Calculated properties

At the r2SCAN level, Co₈Pt₁₆BP₃ in P4/mmm shows a magnetic moment of 0.70 μ_B/atom. At the r2SCAN level, Nd4Si2PO8Cl in P21/m (remark: 4f moments left out) shows a magnetic moment of 0.00 μ_B/atom. At the r2SCAN+rVV10 level, hexagonal lanthanum oxysulphide shows a magnetic moment of 0.00 μ_B/atom. According to r2SCAN+rVV10, CuZnI₃ in C222₁ has a magnetic moment of 0.00 μ_B/atom. At the r2SCAN level, Na₃Sr₂CaIn₃O₉ in C2 shows a magnetic moment of 0.00 μ_B/atom. According to r2SCAN, In₄TiO₈ in R3 has a magnetic moment of 0.00 μ_B/atom. At the HSE06 level, ScInTiO₅ in Pnma shows a magnetic moment of 0.00 μ_B/atom. According to r2SCAN, KBaZrSbO₆ in P4/nmm has a magnetic moment of 0.00 μ_B/atom. At the HSE06+D3 level, Cd2Sn3S8 in R-3m shows a magnetic moment of 0.00 μ_B/atom. At the r2SCAN level, Sm4RhSn4 in C2/m (remark: 4f moments left out) shows a magnetic moment of 0.00 μ_B/atom. According to r2SCAN, dierbium trisulfide (Er₂S₃) in Pnma (remark: 4f moments left out) has a magnetic moment of 0.00 μ_B/atom. According to r2SCAN, NaSr₁₁B₄N₁₂ in P4/mmm (remark: the magnetic order is undecided) has a magnetic moment of 0.04 μ_B/atom.